Calculated properties

In3Al3As3Bi2Sb [Cm] by MACE-MPA-0 (machine-learned potential) → average volume per atom 30.3 Å^3/atom
Ge7Si5 [Cm], -2.4% biaxial strain in the (001) plane by GFN1-xTB (tight binding) → average volume per atom 22.7 Å^3/atom
SiGe [Pmma], -1.6% uniaxial strain along [001] by PBEsol → average volume per atom 21.3 Å^3/atom
Sn3C2Ge [C2221] by MACE-MPA-0 (machine-learned potential) → average volume per atom 20.1 Å^3/atom